VTaC (space group R3m); r2SCAN meta-GGA (remark: without LO-TO splitting); top zone-centre optical mode 682 cm⁻¹
ZrAuCl6 (space group P-1, #2); r²SCAN+D3(BJ); density 4.138 g/cc; mean NN distance 2.422 angstrom; length of lattice vector a 5.995 angstrom; b lattice parameter 6.446 angstrom; lattice constant c 6.616 angstrom; mean distance between the Cl site and its first-shell neighbors 2.464 angstrom
LiHfPtGa (space group F-43m); GW (G0W0@HSE06); theoretical energy band gap 1.9 eV
CaFe2Al3 (space group P4/mmm, #123); MACE-MPA-0 (machine-learned potential); average volume per atom 16 Å³/atom